Q: What does ωB97M-V//ωB97X-D3(BJ) give for the gas-phase ion-pair formation e⁻ + InMeI2 → InI2⁻ + CH3⁺ + e⁻ (remark: not checked against measurements)?
A: The thermodynamic threshold energy at 0 K is 8.99 eV.

Q: What does r2SCAN-D4//ωB97X-D3(BJ) give for the MgI⁻ + I dissociation channel of electron attachment to an isolated MgI2 molecule (remark: not checked against measurements)?
A: The thermodynamic threshold energy at 0 K is 1.78 eV.

Q: What does CCSD(T)//ωB97X-D3(BJ) give for the gas-phase dissociative ionization e⁻ + SnHMe → SnMe⁺ + H + 2 e⁻ (remark: not checked against measurements)?
A: The thermodynamic threshold energy at 0 K is 9.38 eV.

Q: What does ωB97M-V//ωB97X-D3(BJ) give for the gas-phase dissociative electron attachment e⁻ + CoCl2(NH2) → CoCl2⁻ + NH2 (remark: not checked against measurements)?
A: The thermodynamic threshold energy at 0 K is -1.29 eV.

Q: What does B2GP-PLYP-D3(BJ)//ωB97X-D3(BJ) give for the IrOI2⁻ + O dissociation channel of electron attachment to an isolated IrO2I2 molecule (remark: not checked against measurements; spin-contaminated)?
A: The thermodynamic threshold energy at 0 K is 0.69 eV.

Task: estimate the ωB97M-V//ωB97X-D3(BJ) result for W(CO)2⁻ formation through loss of neutral N2 in DEA to gaseous W(CO)2(N2) (remark: not checked against measurements; spin-contaminated).
Answer: thermodynamic threshold energy at 0 K -0.38 eV

Q: What does r2SCAN-D4//ωB97X-D3(BJ) give for the electron-induced heterolytic dissociation InH(OH2) → InH⁻ + H2O⁺ in the gas phase (remark: not checked against measurements)?
A: The thermodynamic threshold energy at 0 K is 12.21 eV.

Task: estimate the PBE0-D3(BJ)//ωB97X-D3(BJ) result for electron capture by gaseous Mo(CO)2(PH3) with loss of CO and rearrangement of the resulting Mo(CO)(PH3)⁻ ion (remark: not checked against measurements).
Answer: thermodynamic threshold energy at 0 K 0.53 eV

Task: estimate the B2GP-PLYP-D3(BJ)//ωB97X-D3(BJ) result for the gas-phase dissociative ionization e⁻ + Rh(acac)(cod) → Rh(acac)⁺ + cod + 2 e⁻ (acac: acetylacetonato, cod: 1,5-cyclooctadiene) (remark: not checked against measurements).
Answer: thermodynamic threshold energy at 0 K 11.19 eV

Q: What does B2GP-PLYP-D3(BJ)//ωB97X-D3(BJ) give for the SiOCl⁻ + Cl dissociation channel of electron attachment to an isolated SiOCl2 molecule (remark: not checked against measurements)?
A: The thermodynamic threshold energy at 0 K is 1.17 eV.

Task: estimate the CCSD(T)//ωB97X-D3(BJ) result for the gas-phase dissociative electron attachment e⁻ + BCl2(NEtMe) → BCl2 + NEtMe⁻ (remark: not checked against measurements).
Answer: thermodynamic threshold energy at 0 K 4.76 eV

Q: What does CCSD(T)//ωB97X-D3(BJ) give for the gas-phase dissociative ionization e⁻ + HfCl3(NHMe) → HfCl3 + NHMe⁺ (rearranged) + 2 e⁻ (remark: not checked against measurements)?
A: The thermodynamic threshold energy at 0 K is 10.39 eV.

Task: estimate the B2GP-PLYP-D3(BJ)//ωB97X-D3(BJ) result for O⁻ production by DEA to gas-phase NiO(OH) with Ni(OH) as the neutral fragment (remark: not checked against measurements; spin-contaminated; an electronic state is unsure).
Answer: thermodynamic threshold energy at 0 K 2.53 eV

Q: What does CCSD(T)//ωB97X-D3(BJ) give for the gas-phase dissociative electron attachment e⁻ + MoO2Cl2 → MoO2Cl⁻ + Cl (remark: not checked against measurements; some of this molecule's thresholds have a large triples correction; a ground state's spin is unsure)?
A: The thermodynamic threshold energy at 0 K is 1.79 eV.

Q: What does PBE0-D3(BJ)//ωB97X-D3(BJ) give for the gas-phase dissociative electron attachment e⁻ + i-C3F7 → C3F6⁻ + F (parent molecule: heptafluoroisopropyl radical) (remark: not checked against measurements)?
A: The thermodynamic threshold energy at 0 K is 2.58 eV.

Q: What does PBE0-D3(BJ)//ωB97X-D3(BJ) give for the gas-phase dissociative ionization e⁻ + Ti(NHMe)4 → Ti(NHMe)3⁺ + NHMe + 2 e⁻ (remark: not checked against measurements)?
A: The thermodynamic threshold energy at 0 K is 9.16 eV.